Q: What does ensemble Monte Carlo (on r2SCAN's valleys corrected by HSE06) give for Cd2ZnBeS4 [I-4] (bands: hse06, direction: fastest, kelvin: 300, field: 100, length: 50)?
A: The electron vd,max is 1.93 10⁷ cm/s, the applied field needed to bring electrons to 90% of their highest drift velocity is 72 kV/cm, the electric field at peak electron drift velocity is 96 kV/cm, the percentage fall in electron velocity from its maximum on doubling the field is 32 %, the electron drift velocity at 100 kV/cm is 1.93 10⁷ cm/s and the average electron energy at 100 kV/cm is 0.420 eV.

Task: estimate the ensemble Monte Carlo (on r2SCAN's valleys corrected by HSE06) result for Cd4InGaAs2S4 [Cm] (bands: hse06, direction: fastest, kelvin: 300, field: 100, length: 50).
Answer: electron vd,max 2.05 10⁷ cm/s, applied field needed to bring electrons to 90% of their highest drift velocity 19 kV/cm, electric field at peak electron drift velocity 26 kV/cm, percentage fall in electron velocity from its maximum on doubling the field 33 %, electron drift velocity at 100 kV/cm 0.89 10⁷ cm/s and average electron energy at 100 kV/cm 1.015 eV

Task: estimate the ensemble Monte Carlo (on r2SCAN's valleys corrected by HSE06) result for Be5SiAs2Se4 [P-4m2] (bands: hse06, direction: fastest, kelvin: 300, field: 100, length: 50).
Answer: electron vd,max 1.61 10⁷ cm/s, applied field needed to bring electrons to 90% of their highest drift velocity 51 kV/cm, percentage fall in electron velocity from its maximum on doubling the field 15 %, electron drift velocity at 100 kV/cm 1.60 10⁷ cm/s, average electron energy at 100 kV/cm 0.136 eV and mean electron velocity over the first 50 nm of travel (E = 100 kV/cm) 1.70 10⁷ cm/s

Q: What does ensemble Monte Carlo (on r2SCAN's valleys corrected by HSE06, with an input set by hand) give for BeInAlS4 [I-4] (bands: hse06, direction: fastest, kelvin: 300, field: 100, length: 50, height: 0.67) (remark: with an input chosen by hand)?
A: The electron vd,max is 1.52 10⁷ cm/s, the applied field needed to bring electrons to 90% of their highest drift velocity is 120 kV/cm, the electric field at peak electron drift velocity is 180 kV/cm, the percentage fall in electron velocity from its maximum on doubling the field is 24 %, the electron drift velocity at 100 kV/cm is 1.27 10⁷ cm/s and the average electron energy at 100 kV/cm is 0.089 eV.

Q: What does ensemble Monte Carlo (on r2SCAN's valleys corrected by HSE06) give for HfSnO4 [P2/c] (bands: hse06, direction: fastest, kelvin: 300, field: 50, length: 50)?
A: The electron vd,max is 1.71 10⁷ cm/s, the applied field needed to bring electrons to 90% of their highest drift velocity is 440 kV/cm, the percentage fall in electron velocity from its maximum on doubling the field is 15 %, the electron drift velocity at 50 kV/cm is 0.58 10⁷ cm/s, the average electron energy at 50 kV/cm is 0.047 eV and the mean electron velocity over the first 50 nm of travel (E = 50 kV/cm) is 0.54 10⁷ cm/s.

Q: What does ensemble Monte Carlo (on r2SCAN's valleys corrected by HSE06, with an input set by hand) give for MgIn2S4 [Imma] (bands: hse06, direction: fastest, kelvin: 300, field: 100, length: 50, mass: 0.22, screening: 0.124) (remark: with an input chosen by hand)?
A: The electron vd,max is 1.63 10⁷ cm/s, the applied field needed to bring electrons to 90% of their highest drift velocity is 130 kV/cm, the electric field at peak electron drift velocity is 180 kV/cm, the percentage fall in electron velocity from its maximum on doubling the field is 23 %, the electron drift velocity at 100 kV/cm is 1.21 10⁷ cm/s and the average electron energy at 100 kV/cm is 0.084 eV.

Task: estimate the ensemble Monte Carlo (on r2SCAN's valleys corrected by HSE06) result for BeSiSe3 [Cc] (bands: hse06, direction: fastest, kelvin: 300, field: 100, length: 50) (remark: with couplings borrowed from higher states, still rising where the simulation ends).
Answer: electron vd,max 1.98 10⁷ cm/s

Q: What does ensemble Monte Carlo (on r2SCAN's valleys corrected by HSE06) give for Zn2PI [Pna21] (bands: hse06, direction: fastest, kelvin: 300, field: 100, length: 50)?
A: The electron vd,max is 0.60 10⁷ cm/s, the applied field needed to bring electrons to 90% of their highest drift velocity is 27 kV/cm, the percentage fall in electron velocity from its maximum on doubling the field is 13 %, the electron drift velocity at 100 kV/cm is 0.59 10⁷ cm/s, the average electron energy at 100 kV/cm is 0.256 eV and the mean electron velocity over the first 50 nm of travel (E = 100 kV/cm) is 0.89 10⁷ cm/s.

Task: estimate the ensemble Monte Carlo (on r2SCAN's valleys corrected by HSE06) result for AgHgZnInSeS3 [P1] (bands: hse06, direction: fastest, kelvin: 300, field: 100, length: 50).
Answer: electron vd,max 1.93 10⁷ cm/s, applied field needed to bring electrons to 90% of their highest drift velocity 24 kV/cm, electric field at peak electron drift velocity 32 kV/cm, percentage fall in electron velocity from its maximum on doubling the field 30 %, electron drift velocity at 100 kV/cm 0.99 10⁷ cm/s and average electron energy at 100 kV/cm 1.068 eV

Q: What does ensemble Monte Carlo (on r2SCAN's valleys corrected by HSE06) give for K4In3AlP4 [Pm] (bands: hse06, direction: fastest, kelvin: 300, field: 100, length: 50) (remark: with couplings borrowed from higher states, with the atoms held under strain)?
A: The electron vd,max is 1.01 10⁷ cm/s, the applied field needed to bring electrons to 90% of their highest drift velocity is 79 kV/cm, the percentage fall in electron velocity from its maximum on doubling the field is 18 %, the electron drift velocity at 100 kV/cm is 1.00 10⁷ cm/s, the average electron energy at 100 kV/cm is 0.141 eV and the mean electron velocity over the first 50 nm of travel (E = 100 kV/cm) is 1.03 10⁷ cm/s.

Q: What does ensemble Monte Carlo (on r2SCAN's valleys corrected by HSE06) give for AgCuIn2S4 [R3m] (remark: with imaginary phonons left out, with the atoms held under strain, still rising where the simulation ends)?
A: The electron vd,max is 0.97 10⁷ cm/s.

Q: What does ensemble Monte Carlo (on r2SCAN's valleys corrected by HSE06, with an input set by hand) give for Ag2BeSiTe4 [I-4] (bands: hse06, direction: fastest, kelvin: 300, field: 100, length: 50, screening: 0.027) (remark: with an input chosen by hand)?
A: The electron vd,max is 0.78 10⁷ cm/s, the applied field needed to bring electrons to 90% of their highest drift velocity is 41 kV/cm, the percentage fall in electron velocity from its maximum on doubling the field is 19 %, the electron drift velocity at 100 kV/cm is 0.69 10⁷ cm/s, the average electron energy at 100 kV/cm is 0.180 eV and the mean electron velocity over the first 50 nm of travel (E = 100 kV/cm) is 0.86 10⁷ cm/s.

Task: estimate the ensemble Monte Carlo (on r2SCAN's valleys corrected by HSE06) result for Be2SiSe4 [I-42m] (bands: hse06, direction: fastest, kelvin: 300, field: 100, length: 50).
Answer: electron vd,max 1.05 10⁷ cm/s, applied field needed to bring electrons to 90% of their highest drift velocity 140 kV/cm, percentage fall in electron velocity from its maximum on doubling the field 16 %, electron drift velocity at 100 kV/cm 0.83 10⁷ cm/s, average electron energy at 100 kV/cm 0.069 eV and mean electron velocity over the first 50 nm of travel (E = 100 kV/cm) 0.79 10⁷ cm/s

Task: estimate the ensemble Monte Carlo (on r2SCAN's valleys corrected by HSE06) result for HgGaAlGeAs4 [I-4] (bands: hse06, direction: fastest, kelvin: 300, field: 32, length: 50).
Answer: electron vd,max 2.37 10⁷ cm/s, applied field needed to bring electrons to 90% of their highest drift velocity 2.1 kV/cm, electric field at peak electron drift velocity 3.0 kV/cm, percentage fall in electron velocity from its maximum on doubling the field 26 %, electron drift velocity at 32 kV/cm 0.90 10⁷ cm/s and average electron energy at 32 kV/cm 0.728 eV

Q: What does ensemble Monte Carlo (on r2SCAN's valleys corrected by HSE06) give for YAg3Se3 [R-3] (bands: hse06, direction: fastest, kelvin: 300, field: 100, length: 50)?
A: The electron vd,max is 1.52 10⁷ cm/s, the applied field needed to bring electrons to 90% of their highest drift velocity is 25 kV/cm, the mean electron velocity over the first 50 nm of travel (E = 100 kV/cm) is 2.94 10⁷ cm/s and the Monte Carlo electron mobility along the field is 620 cm²/(V s).

Q: What does ensemble Monte Carlo (on r2SCAN's valleys corrected by HSE06) give for AgGaGeSe4 [I-4] (bands: hse06, direction: fastest, kelvin: 300, field: 100, length: 50)?
A: The electron vd,max is 1.15 10⁷ cm/s, the applied field needed to bring electrons to 90% of their highest drift velocity is 16 kV/cm, the electric field at peak electron drift velocity is 22 kV/cm, the percentage fall in electron velocity from its maximum on doubling the field is 21 %, the electron drift velocity at 100 kV/cm is 0.70 10⁷ cm/s and the average electron energy at 100 kV/cm is 0.373 eV.

Task: estimate the ensemble Monte Carlo (on r2SCAN's valleys corrected by HSE06, with an input set by hand) result for LaAgOS [P4/nmm] (bands: hse06, direction: fastest, kelvin: 300, field: 100, length: 50, alpha: 0.76) (remark: with an input chosen by hand, still rising where the simulation ends).
Answer: electron vd,max 1.80 10⁷ cm/s

Task: estimate the ensemble Monte Carlo (on r2SCAN's valleys corrected by HSE06) result for chalcopyrite AgInSe2 [I-42d] (bands: hse06, direction: fastest, kelvin: 300, field: 20, length: 50).
Answer: electron vd,max 1.99 10⁷ cm/s, applied field needed to bring electrons to 90% of their highest drift velocity 8.6 kV/cm, mean electron velocity over the first 50 nm of travel (E = 20 kV/cm) 1.95 10⁷ cm/s and Monte Carlo electron mobility along the field 2500 cm²/(V s)

Task: estimate the ensemble Monte Carlo (on r2SCAN's valleys corrected by HSE06, with an input set by hand) result for Be2GeO4 [I-42d] (bands: hse06, direction: fastest, kelvin: 300, field: 100, length: 50, alpha: 0.27) (remark: with an input chosen by hand).
Answer: electron vd,max 2.29 10⁷ cm/s, applied field needed to bring electrons to 90% of their highest drift velocity 730 kV/cm, electric field at peak electron drift velocity 1100 kV/cm, percentage fall in electron velocity from its maximum on doubling the field 24 %, electron drift velocity at 100 kV/cm 1.00 10⁷ cm/s and average electron energy at 100 kV/cm 0.057 eV

Q: What does ensemble Monte Carlo (on r2SCAN's valleys corrected by HSE06, with an input set by hand) give for Li2MgSe2 [R3m] (bands: hse06, direction: fastest, kelvin: 300, field: 100, length: 50, deformation: 0.5) (remark: with an input chosen by hand, still rising where the simulation ends)?
A: The electron vd,max is 1.04 10⁷ cm/s.

Q: What does ensemble Monte Carlo (on r2SCAN's valleys corrected by HSE06, with an input set by hand) give for In5AsP4 [I-4] (bands: hse06, direction: fastest, kelvin: 300, field: 100, length: 50, height: 0.57) (remark: with an input chosen by hand)?
A: The electron vd,max is 2.54 10⁷ cm/s, the applied field needed to bring electrons to 90% of their highest drift velocity is 6.2 kV/cm, the electric field at peak electron drift velocity is 8.5 kV/cm, the percentage fall in electron velocity from its maximum on doubling the field is 37 %, the electron drift velocity at 100 kV/cm is 0.82 10⁷ cm/s and the average electron energy at 100 kV/cm is 0.901 eV.

Task: estimate the ensemble Monte Carlo (on r2SCAN's valleys corrected by HSE06) result for MgIn3SnP5 [P1] (bands: hse06, direction: fastest, kelvin: 300, field: 100, length: 50).
Answer: electron vd,max 2.12 10⁷ cm/s, applied field needed to bring electrons to 90% of their highest drift velocity 12 kV/cm, electric field at peak electron drift velocity 17 kV/cm, percentage fall in electron velocity from its maximum on doubling the field 35 %, electron drift velocity at 100 kV/cm 0.72 10⁷ cm/s and average electron energy at 100 kV/cm 0.637 eV

Task: estimate the ensemble Monte Carlo (on r2SCAN's valleys corrected by HSE06) result for YBi2O4Cl [P4/mmm] (bands: hse06, direction: fastest, kelvin: 300, field: 300, length: 50).
Answer: electron vd,max 2.14 10⁷ cm/s, applied field needed to bring electrons to 90% of their highest drift velocity 230 kV/cm, electron drift velocity at 300 kV/cm 2.14 10⁷ cm/s, average electron energy at 300 kV/cm 0.492 eV, mean electron velocity over the first 50 nm of travel (E = 300 kV/cm) 2.16 10⁷ cm/s and Monte Carlo electron mobility along the field 170 cm²/(V s)

Q: What does ensemble Monte Carlo (on r2SCAN's valleys corrected by HSE06) give for ZnInAlS4 [Imma] (bands: hse06, direction: fastest, kelvin: 300, field: 100, length: 50)?
A: The electron vd,max is 1.26 10⁷ cm/s, the applied field needed to bring electrons to 90% of their highest drift velocity is 110 kV/cm, the percentage fall in electron velocity from its maximum on doubling the field is 17 %, the electron drift velocity at 100 kV/cm is 1.07 10⁷ cm/s, the average electron energy at 100 kV/cm is 0.081 eV and the mean electron velocity over the first 50 nm of travel (E = 100 kV/cm) is 1.03 10⁷ cm/s.

Q: What does ensemble Monte Carlo (on r2SCAN's valleys corrected by HSE06) give for Mg3InAsSe3 [R3m] (bands: hse06, direction: fastest, kelvin: 300, field: 100, length: 50)?
A: The electron vd,max is 2.18 10⁷ cm/s, the applied field needed to bring electrons to 90% of their highest drift velocity is 27 kV/cm, the mean electron velocity over the first 50 nm of travel (E = 100 kV/cm) is 3.57 10⁷ cm/s and the Monte Carlo electron mobility along the field is 1100 cm²/(V s).

Task: estimate the ensemble Monte Carlo (on r2SCAN's valleys corrected by HSE06) result for MgInAlS4 [Imma] (bands: hse06, direction: fastest, kelvin: 300, field: 100, length: 50).
Answer: electron vd,max 1.52 10⁷ cm/s, applied field needed to bring electrons to 90% of their highest drift velocity 140 kV/cm, electric field at peak electron drift velocity 210 kV/cm, percentage fall in electron velocity from its maximum on doubling the field 24 %, electron drift velocity at 100 kV/cm 1.11 10⁷ cm/s and average electron energy at 100 kV/cm 0.072 eV

Q: What does ensemble Monte Carlo (on r2SCAN's valleys corrected by HSE06) give for Al2TeSe4 [I4/m] (bands: hse06, direction: fastest, kelvin: 300, field: 100, length: 50) (remark: with couplings borrowed from higher states)?
A: The electron vd,max is 0.50 10⁷ cm/s, the applied field needed to bring electrons to 90% of their highest drift velocity is 420 kV/cm, the electron drift velocity at 100 kV/cm is 0.17 10⁷ cm/s, the average electron energy at 100 kV/cm is 0.044 eV, the mean electron velocity over the first 50 nm of travel (E = 100 kV/cm) is 0.16 10⁷ cm/s and the Monte Carlo electron mobility along the field is 19 cm²/(V s).

Q: What does ensemble Monte Carlo (on r2SCAN's valleys corrected by HSE06) give for ZnBeS2 [Pmn21] (bands: hse06, direction: fastest, kelvin: 300, field: 100, length: 50)?
A: The electron vd,max is 1.58 10⁷ cm/s, the applied field needed to bring electrons to 90% of their highest drift velocity is 98 kV/cm, the percentage fall in electron velocity from its maximum on doubling the field is 9 %, the electron drift velocity at 100 kV/cm is 1.44 10⁷ cm/s, the average electron energy at 100 kV/cm is 0.095 eV and the mean electron velocity over the first 50 nm of travel (E = 100 kV/cm) is 1.39 10⁷ cm/s.

Q: What does ensemble Monte Carlo (on r2SCAN's valleys corrected by HSE06) give for LiInSeS [F-43m] (bands: hse06, direction: fastest, kelvin: 300, field: 100, length: 50)?
A: The electron vd,max is 1.09 10⁷ cm/s, the applied field needed to bring electrons to 90% of their highest drift velocity is 190 kV/cm, the electric field at peak electron drift velocity is 270 kV/cm, the electron drift velocity at 100 kV/cm is 0.64 10⁷ cm/s, the average electron energy at 100 kV/cm is 0.056 eV and the mean electron velocity over the first 50 nm of travel (E = 100 kV/cm) is 0.62 10⁷ cm/s.

Q: What does ensemble Monte Carlo (on r2SCAN's valleys corrected by HSE06) give for HgCd2SeS2 [Imm2] (bands: hse06, direction: fastest, kelvin: 300, field: 100, length: 50)?
A: The electron vd,max is 1.98 10⁷ cm/s, the applied field needed to bring electrons to 90% of their highest drift velocity is 23 kV/cm, the mean electron velocity over the first 50 nm of travel (E = 100 kV/cm) is 3.58 10⁷ cm/s and the Monte Carlo electron mobility along the field is 910 cm²/(V s).

Q: What does ensemble Monte Carlo (on r2SCAN's valleys corrected by HSE06) give for Ca2YAsSe2 [Immm] (bands: hse06, direction: fastest, kelvin: 300, field: 100, length: 50) (remark: still rising where the simulation ends)?
A: The electron vd,max is 1.15 10⁷ cm/s.

Task: estimate the ensemble Monte Carlo (on r2SCAN's valleys corrected by HSE06) result for NaBeP [P4/nmm] (bands: hse06, direction: fastest, kelvin: 300, field: 100, length: 50) (remark: with couplings borrowed from higher states).
Answer: electron vd,max 1.34 10⁷ cm/s, applied field needed to bring electrons to 90% of their highest drift velocity 160 kV/cm, percentage fall in electron velocity from its maximum on doubling the field 12 %, electron drift velocity at 100 kV/cm 1.01 10⁷ cm/s, average electron energy at 100 kV/cm 0.068 eV and mean electron velocity over the first 50 nm of travel (E = 100 kV/cm) 0.96 10⁷ cm/s